orthorhombic Co3Cu (Pmmn) was studied in r2SCAN, where its K0 equals 202 GPa.

Rh2Co (P-3m1) was studied in PET-OMat-S (machine-learned potential), where its K0 equals 222 GPa.

Within PET-OMat-S (machine-learned potential), orthorhombic Ce2Mn3FeGe4 (C222) is found to have a K0 of 100 GPa.

Within PET-OMat-S (machine-learned potential), monoclinic CsRb2Cr3Se6 (Cm) is found to have a K0 of 42 GPa.

Within HSE06, cubic Au3TaS4 (P-43m) is found to have a K0 of 35 GPa.

CsKNa2Mg4Bi4 (I4mm) was studied in PBEsol, where its K0 equals 17 GPa.

tetragonal Hf2Ta4NbC7 (I4mm) was studied in PBEsol, where its K0 equals 313 GPa.

Within PET-OMat-S+D3(BJ) (machine-learned potential), monoclinic YAl2InN4 (P2/m) is found to have a K0 of 200 GPa.

Within PBEsol, monoclinic Ca2GaGeAs (P2_1/m) is found to have a K0 of 34 GPa.

rhombohedral CaTl2PbBr6 (R3) was studied in PBEsol, where its K0 equals 22 GPa.

tetragonal Ga5PAs2Sb2 (I-4m2) was studied in PBEsol, where its K0 equals 63 GPa.

Within r2SCAN, Ti2NiAl3 (P63/mmc) (remark: doubtful) is found to have a K0 of 133 GPa.

Within PBEsol, monoclinic Li2TlAsSeS3 (Cm) is found to have a K0 of 29 GPa.

orthorhombic Rb4Cd2PbSn (Amm2) was studied in PBEsol, where its K0 equals 13 GPa.

Within SevenNet-0 (machine-learned potential), Ta2GaC (R3m) is found to have a K0 of 174 GPa.

Ti6C3N2 (C2/m) was studied in PBEsol, where its K0 equals 232 GPa.

Within SevenNet-l3i5 (machine-learned potential), hexagonal Ti4SiC2As (P-6m2) is found to have a K0 of 139 GPa.

Within PBEsol, hexagonal CaLaNi4Ge2 (P-6m2) is found to have a K0 of 90 GPa.

cubic Ta3NbB4 (Pm-3m) was studied in HSE06, where its K0 equals 265 GPa.

Within PET-OMat-S (machine-learned potential), tetragonal Ti4AuZn (P4/mmm) is found to have a K0 of 114 GPa.

Within BLYP, FrLi2As (Pmmn) is found to have a K0 of 15 GPa.

rhombohedral Cu2SnCl6 (R3) was studied in SevenNet-l3i5+D3(BJ) (machine-learned potential), where its K0 equals 18 GPa.

Within MACE-MPA-0+D3(BJ) (machine-learned potential), triclinic Cd2Hg4Se5S (P1) is found to have a K0 of 45 GPa.

cubic Mn3Cr8Si5 (Pm-3m) was studied in MACE-MPA-0 (machine-learned potential), where its K0 equals 141 GPa.